Computed values

## C6H8O4 (space group P1, no. 1), +2.4% biaxial strain in the (010) plane
HSE06+D3 results
remark: doubtful
conduction-band effective mass: 2.78 m_0

## CsBiSSe (space group R3m), +0.8% biaxial strain in the (0001) plane
TASK results
conduction-band effective mass: 0.28 m_0

## H4MnO2Cl2 (space group C2/m, no. 12), +3% uniaxial strain along [001]
LDA+U results
remark: not the ground state
conduction-band effective mass: 0.44 m_0

## ordered Mg0.25Hg0.5Zn0.25Te (space group Pmm2, no. 25), -1% uniaxial strain along [001]
PBEsol results
conduction-band effective mass: 0.04 m_0

## CdI3 (space group C2, no. 5)
r2SCAN results
remark: doubtful
conduction-band effective mass: 1.25 m_0

## AgAl2S3I (space group Cm, no. 8)
TASK results
conduction-band effective mass: 0.32 m_0

## Al2PSb (space group I-42d)
GLLB-SC results
remark: doubtful
conduction-band effective mass: 0.33 m_0

## KCN (space group R3m, no. 160), at 5 GPa
LDA results
conduction-band effective mass: 0.73 m_0

## NaLiHfTeO6 (space group R3, no. 146)
r2SCAN results
conduction-band effective mass: 0.63 m_0

## CsClF2 (space group R-3m, no. 166)
WC results
conduction-band effective mass: 1.62 m_0

## CaMg2P2 (space group I4/mmm, no. 139)
LDA results
remark: doubtful
conduction-band effective mass: 0.28 m_0

## ordered Ga0.6Al0.4P0.8Sb0.2 (space group Imm2, no. 44), +4.5% biaxial strain in the (001) plane
r2SCAN results
conduction-band effective mass: 0.22 m_0

## C4H16Cl6N2Pt (space group Immm, no. 71)
rVV10 results
remark: doubtful
conduction-band effective mass: 1.52 m_0

## LaLuV2O8 (space group I-4m2, no. 119), -2.4% biaxial strain in the (100) plane
PBEsol results
conduction-band effective mass: 1.13 m_0

## ordered MgCu2Si0.5Ge0.5S3Se (space group Cm, no. 8), at 20 GPa
OFR2 results
conduction-band effective mass: 0.42 m_0

## C6H6IP (space group P21/m, no. 11), at 2 GPa
HLE16 results
conduction-band effective mass: 1.97 m_0

## Cs4CdAs2 (space group R-3m)
r2SCAN results
conduction-band effective mass: 0.29 m_0

## C17H15NO4 (space group P1, no. 1)
TASK results
remark: doubtful
conduction-band effective mass: 5.08 m_0

## BeO (space group P42/mnm)
PBEsol results
conduction-band effective mass: 0.58 m_0

## C4H2N10O7 (space group Pc), at 1.5 GPa
LDA results
remark: doubtful
conduction-band effective mass: 5.22 m_0

## MgZn5S6 (space group C222)
HSE06 results
conduction-band effective mass: 0.21 m_0

## C13H16Ru (space group P212121, no. 19)
HLE17 results
conduction-band effective mass: 5.58 m_0

## C16H8F6O6S2 (space group P-1), at 0.5 GPa
N12 results
remark: doubtful
conduction-band effective mass: 3.18 m_0

## Cd5Mg2Te7 (space group R3m, no. 160), -0.8% uniaxial strain along [0001]
r2SCAN results
conduction-band effective mass: 0.12 m_0